First-principles data

Li3Mn4O8 (#8)
functional: a learned potential, on a structure that the potential relaxed and DFT didn't
mean atomic volume of the structure optimised with a machine-learned potential and not with DFT: 10.29 Å³ per atom
MLIP formation energy (MLIP-relaxed structure, no DFT relaxation): -2.101 eV atom⁻¹
ΔE_MLIP vs. competing phases (MLIP-relaxed, not DFT-relaxed): 60 meV/atom

TlSc5S8 (#12)
functional: r²SCAN
remark: the crystal is unstable
energy required to release solid S: 1.62 eV atom⁻¹

lithium orthoborate (Li3BO3) (#160)
functional: r²SCAN
formation enthalpy: -2.4 eV atom⁻¹

RbCoF4 (P4/mmm)
functional: HSE06
computed band gap: 4.4 eV

Lu2O2Te (P-3m1)
functional: r²SCAN
shear modulus: 68 GPa
elastic modulus (E): 169 GPa

lead chloride iodide (PbICl) (#129)
functional: r²SCAN+rVV10
shear modulus: 9.5 GPa
elastic modulus (E): 26.2 GPa

orthorhombic LaInO3 (Pnma)
functional: r²SCAN
volumetric mass density: 7.12 g/cc
signed distance to the hull of all other phases (positive above): -31 meV/atom
energy of cohesion: 5.77 eV atom⁻¹

MgZrPd2 (Fm-3m)
functional: r²SCAN
computed band gap: 0.0 eV

Ba5Fe11BO23 (#143)
functional: r²SCAN
remark: the magnetic order is undecided
maximum on-site magnetic moment: 3.89 Bohr magnetons
net magnetization: 0.10 T
energy by which FM order is favored over the best competing order: -426 meV per magnetic atom

La2Au2Sn (#127)
functional: r²SCAN
formation enthalpy: -0.9 eV atom⁻¹

NaFe2F6 (#3)
functional: r²SCAN+U
total magnetic moment per atom: 0.0 μB per atom

ZrMnGe (#189)
functional: r²SCAN
volumetric mass density: 7.05 g/cc
energy of cohesion: 4.98 eV atom⁻¹
DOS(E_F): 0.342 per eV per atom

Ra5Ni5F29 (#1)
functional: r²SCAN+U
formation enthalpy: -2.7 eV atom⁻¹

double perovskite strontium yttrium tantalate
functional: GGA-PBEsol
formation enthalpy: -3.3 eV atom⁻¹

KSnAs (#186)
functional: GGA-PBE
volumetric mass density: 3.94 g/cc
energy of cohesion: 2.74 eV atom⁻¹

LaIrGe3 (#107)
functional: r²SCAN
atomic volume: 20 Å³ per atom